Computed values

crystal & space group & case & functional & remark & result \\
\hline
monoclinic Ce7 O6 Se12 Ti4 & Cm & - & r2SCAN & - & calculated bandgap energy 0.00 eV \\
orthorhombic K2 Se2 Zn1 & Ibam & - & r2SCAN+rVV10 & - & magnetic moment 0.00 μ_B/atom \\
monoclinic Mn7 Zr6 & C2/m & - & r2SCAN & - & ρ 6.62 g/cm^3; E$_{hull}$ (compound itself excluded from the hull) 36 meV per atom; cohesive energy (E$_{coh}$) 4.47 eV/atom; total DOS at the Fermi energy 0.95 per eV per atom \\
Zn7Mo6O24 & P-1 & - & r2SCANh & - & V/N 13.7 Å3/atom \\
Ca2TiWO6 & P21/c & neutral O vacancy, O-rich & r2SCAN & - & formation energy 5.98 eV \\
Eu2Y & I4/mmm & (107) surface & r2SCAN+rVV10 & - & specific surface energy 0.77 J m-2 \\
ScZrMnNi3 & R3m & (12-32) surface & r2SCAN & - & specific surface energy 2.04 J m-2 \\
monoclinic Ba15 Hf4 O48 Pb1 Ti12 & Cm & - & HSE06 & - & bandgap calculated with spin–orbit coupling (SOC) 4.27 eV; ρ 6.74 g/cm^3; E$_{hull}$ (compound itself excluded from the hull) 5 meV per atom \\
rhombohedral O8 Se8 Ti1 Zr7 & R3 & - & an optimally tuned hybrid (PBE-based) & - & tuned short-range Fock exchange fraction α 27.4 %; ⟨r²⟩ − ⟨r⟩² of the Wannier function used for tuning 2.67 Å² \\
monoclinic Ge1 Na1 Nb1 O5 & P2$_{1}$/c & - & G0W0@r2SCAN & - & calculated E$_{g}$^G₀W₀ 5.58 eV \\
monoclinic Ag5 Cd5 Mg2 & C2/m & - & r2SCAN & - & ρ 8.45 g/cm^3; E$_{hull}$ (compound itself excluded from the hull) 19 meV per atom; cohesive energy (E$_{coh}$) 2.03 eV/atom; total DOS at the Fermi energy 0.26 per eV per atom \\
tetragonal Ba3 Lu2 O6 & I4/mmm & (101) face & r2SCAN & - & specific surface energy 0.75 J m-2 \\
tetragonal Si2 Sm2 Tm1 & P4/mbm & - & r2SCAN & - & V/N 24.4 Å3/atom \\
triclinic SiC$_{3}$P$_{4}$O$_{12}$N$_{8}$H$_{20}$ & P1 & - & HSE06+D3 & - & ΔH$_{f}$ -0.96 eV/atom \\
tetragonal Ac1 Bi2 Hg1 & P4/nmm & - & PBEsol & - & shear modulus 21 GPa; tensile modulus 55 GPa \\
monoclinic Ga15 Ge8 In1 S8 & C2 & (100) face & r2SCAN & - & specific surface energy 0.73 J m-2 \\
Zn4SeS3 & R3m & - & HSE06 & - & calculated bandgap energy 2.72 eV \\
monoclinic Cu11 In9 & P2/m & - & RPBE & −1.14 eV and −0.75 eV on other faces & energy of adsorption of HCOO (GGA-RPBE) -0.70 eV \\
Tl5Ag4Te4 & I4/m & - & r2SCAN+rVV10 & - & magnetic moment 0.00 μ_B/atom \\
orthorhombic Au6 Cs5 & Cmmm & - & r2SCAN & - & V/N 38.1 Å3/atom \\
rhombohedral Cl2 S1 Sc2 & R$\bar{3}$m & - & r2SCAN & - & magnetic moment 0.00 μ_B/atom \\
CdI2-type SiS$_{2}$ & P$\bar{3}$m1 & $\mathrm{O_{i}}$ & the study of a defect (r2SCAN+rVV10, against HSE06's band edges) & - & defect formation energy E$_{f}$ (E$_{F}$ at midgap, most favorable chemical potentials) 2.41 eV; ΔE$_{f}$ of the interstitial (E$_{F}$ at mid-gap, μ of the pure element) -1.19 eV \\
orthorhombic Hf1 V1 W1 & Imma & - & r2SCAN & - & calculated bandgap energy 0.00 eV \\
tetragonal Al8 Sn1 & I4/mmm & - & r2SCAN & - & shear modulus 24 GPa; tensile modulus 66 GPa \\